When the TaMo2C (11-20) surface (P63/mmc) (7.5 Å film) is calculated with HSE06 hybrid DFT, the work function φ is 3.8 eV.

We ran TASK on a (110) film of MgZrNi2 (about 9 Å thick, with In for the outermost Mg) and found that its work function φ is 3.6 eV.

We ran MS1 on the (010) surface of Pt2B (Fddd) (4.3 Å film) and found that its work function φ is 5.6 eV.

When the VWTaC3 (11-20) surface (P3m1) (7.6 Å film) is calculated with HISS+SOC, the work function φ is 4.2 eV.

When the Mg2Ga (0001) surface (P63/mmc) (14.4 Å film) is calculated with r²SCAN+D4, the work function φ is 3.9 eV.

When a (111) film of SrTl3 (about 8 Å thick, with La for the outermost Sr) is calculated with OFR2, the work function φ is 3.4 eV.

We ran DFT (PBEsol) on the (101) surface of WFe5Al4 (P4/mmm) (11.3 Å film) and found that its work function φ is 4.2 eV.

We ran rev-vdW-DF2 on the HfTa6Mo2 (100) surface (C2/m) (9.8 Å film) and found that its work function φ is 4.2 eV.